1. HfO4Zr (space group Pc), Zn_{i} diffusion, an ordered alloy, path: the lowest for long-range travel along one line, charge +2: DFT (r2SCAN) (remark: a rival form or path lies close; not checked against measurements) lowest principal value of the saddle's elastic dipole less the ground state's orientation average (positive if it expands the crystal) -8.3 eV, middle principal value of the saddle's elastic dipole less the ground state's orientation average (positive if it expands the crystal) 3.5 eV, highest principal value of the saddle's elastic dipole less the ground state's orientation average (positive if it expands the crystal) 9.2 eV
2. hexagonal La2O3, V_{La}-mediated Hf_{La} diffusion, path: the lowest for long-range travel within one plane, charge -2: DFT-PBEsol (remark: a rival form or path lies close; not checked against measurements) lowest principal value of the saddle's elastic dipole less the ground state's orientation average (positive if it expands the crystal) 5.8 eV, middle principal value of the saddle's elastic dipole less the ground state's orientation average (positive if it expands the crystal) 8.6 eV, highest principal value of the saddle's elastic dipole less the ground state's orientation average (positive if it expands the crystal) 24.4 eV
3. α-Al2O3, Ag_{i} diffusion, path: the lowest for long-range travel, charge +2: DFT-PBEsol (remark: a rival form or path lies close; the supercell may bias an open shell's anisotropy; not checked against measurements) lowest principal value of the saddle's elastic dipole less the ground state's orientation average (positive if it expands the crystal) -0.6 eV, middle principal value of the saddle's elastic dipole less the ground state's orientation average (positive if it expands the crystal) 4.1 eV, highest principal value of the saddle's elastic dipole less the ground state's orientation average (positive if it expands the crystal) 18.1 eV
4. Mo (space group Im-3m), Ag migration by the vacancy mechanism, path: the lowest for long-range travel, on Mo's site, paired with a vacancy of Mo: RPBE (remark: the same calculation in PBEsol missed its lab check) lowest principal value of the saddle's elastic dipole less the ground state's orientation average (positive if it expands the crystal) -2.8 eV, middle principal value of the saddle's elastic dipole less the ground state's orientation average (positive if it expands the crystal) 0.9 eV, highest principal value of the saddle's elastic dipole less the ground state's orientation average (positive if it expands the crystal) 3.9 eV
5. cuprite (Cu2O), Zn_{i} diffusion, path: the lowest for long-range travel, charge 0: DFT-PBEsol (remark: a rival form or path lies close; not checked against measurements) lowest principal value of the saddle's elastic dipole less the ground state's orientation average (positive if it expands the crystal) 0.9 eV, middle principal value of the saddle's elastic dipole less the ground state's orientation average (positive if it expands the crystal) 3.9 eV, highest principal value of the saddle's elastic dipole less the ground state's orientation average (positive if it expands the crystal) 7.1 eV
6. AsGa, V_{As}-mediated P_{As} diffusion, path: the lowest for long-range travel, charge -1: DFT (r2SCAN) (remark: this method missed its lab check) lowest principal value of the saddle's elastic dipole less the ground state's orientation average (positive if it expands the crystal) -5.6 eV, middle principal value of the saddle's elastic dipole less the ground state's orientation average (positive if it expands the crystal) 5.4 eV, highest principal value of the saddle's elastic dipole less the ground state's orientation average (positive if it expands the crystal) 14.0 eV
7. bixbyite In2O3 (space group Ia-3), Ge migration by the interstitial mechanism, path: the lowest for long-range travel, charge +2: hybrid DFT (HSE06) (remark: a rival form or path lies close; not checked against measurements) lowest principal value of the saddle's elastic dipole less the ground state's orientation average (positive if it expands the crystal) -2.6 eV, middle principal value of the saddle's elastic dipole less the ground state's orientation average (positive if it expands the crystal) -0.1 eV, highest principal value of the saddle's elastic dipole less the ground state's orientation average (positive if it expands the crystal) 13.6 eV
8. OZn, Mn_{i} diffusion, path: the lowest for long-range travel, charge +2: DFT-PBEsol (remark: a rival form or path lies close; the supercell may bias an open shell's anisotropy; not checked against measurements) lowest principal value of the saddle's elastic dipole less the ground state's orientation average (positive if it expands the crystal) -0.9 eV, middle principal value of the saddle's elastic dipole less the ground state's orientation average (positive if it expands the crystal) 1.8 eV, highest principal value of the saddle's elastic dipole less the ground state's orientation average (positive if it expands the crystal) 3.8 eV
9. CuAu-I ordered InGaAs2 (space group P-4m2), Mg migration by the interstitial mechanism, an ordered alloy, path: the lowest for long-range travel within one plane, charge +2: DFT-PBEsol (remark: a rival form or path lies close; not checked against measurements) lowest principal value of the saddle's elastic dipole less the ground state's orientation average (positive if it expands the crystal) -1.4 eV, middle principal value of the saddle's elastic dipole less the ground state's orientation average (positive if it expands the crystal) 2.0 eV, highest principal value of the saddle's elastic dipole less the ground state's orientation average (positive if it expands the crystal) 2.9 eV
10. C (space group Fd-3m), Zr migration by the interstitial mechanism, path: the lowest for long-range travel, charge 0: DFT-PBEsol (remark: depends on the cell's size; the same calculation in r2SCAN missed its lab check) lowest principal value of the saddle's elastic dipole less the ground state's orientation average (positive if it expands the crystal) -28.5 eV, middle principal value of the saddle's elastic dipole less the ground state's orientation average (positive if it expands the crystal) -23.6 eV, highest principal value of the saddle's elastic dipole less the ground state's orientation average (positive if it expands the crystal) 44.9 eV
11. zinc-blende AlAs (space group F-43m), Cl migration by the interstitial mechanism, path: the lowest for long-range travel, charge +1: DFT-PBEsol (remark: not checked against measurements) lowest principal value of the saddle's elastic dipole less the ground state's orientation average (positive if it expands the crystal) 0.3 eV, middle principal value of the saddle's elastic dipole less the ground state's orientation average (positive if it expands the crystal) 0.5 eV, highest principal value of the saddle's elastic dipole less the ground state's orientation average (positive if it expands the crystal) 3.7 eV
12. cubic O3Y2 (space group Ia-3), C_{i} diffusion, path: the lowest for long-range travel, charge +4: DFT-PBEsol (remark: a rival form or path lies close; not checked against measurements) lowest principal value of the saddle's elastic dipole less the ground state's orientation average (positive if it expands the crystal) -10.3 eV, middle principal value of the saddle's elastic dipole less the ground state's orientation average (positive if it expands the crystal) 0.2 eV, highest principal value of the saddle's elastic dipole less the ground state's orientation average (positive if it expands the crystal) 1.1 eV
13. W, He_{i} diffusion, path: the lowest for long-range travel: RPBE (remark: the same calculation in PBEsol missed its lab check) lowest principal value of the saddle's elastic dipole less the ground state's orientation average (positive if it expands the crystal) -1.3 eV, middle principal value of the saddle's elastic dipole less the ground state's orientation average (positive if it expands the crystal) 1.3 eV, highest principal value of the saddle's elastic dipole less the ground state's orientation average (positive if it expands the crystal) 1.7 eV
14. N2OSi2 (space group Cmc21), Na_{i} diffusion, path: the lowest for long-range travel along one line, charge +1: DFT (r2SCAN) (remark: not checked against measurements) lowest principal value of the saddle's elastic dipole less the ground state's orientation average (positive if it expands the crystal) 0.4 eV, middle principal value of the saddle's elastic dipole less the ground state's orientation average (positive if it expands the crystal) 0.4 eV, highest principal value of the saddle's elastic dipole less the ground state's orientation average (positive if it expands the crystal) 8.3 eV
15. C54 Si2Ti (space group Fddd), V_{Si}-mediated B_{Si} diffusion, path: the lowest for long-range travel along one line: DFT (r2SCAN) (remark: a rival form or path lies close; not checked against measurements) lowest principal value of the saddle's elastic dipole less the ground state's orientation average (positive if it expands the crystal) -2.1 eV, middle principal value of the saddle's elastic dipole less the ground state's orientation average (positive if it expands the crystal) -0.3 eV, highest principal value of the saddle's elastic dipole less the ground state's orientation average (positive if it expands the crystal) 1.9 eV
16. zinc-blende GaP (space group F-43m), H migration by the interstitial mechanism, path: the lowest for long-range travel, charge +1: DFT (r2SCAN) (remark: not checked against measurements) lowest principal value of the saddle's elastic dipole less the ground state's orientation average (positive if it expands the crystal) -7.0 eV, middle principal value of the saddle's elastic dipole less the ground state's orientation average (positive if it expands the crystal) -1.7 eV, highest principal value of the saddle's elastic dipole less the ground state's orientation average (positive if it expands the crystal) -1.6 eV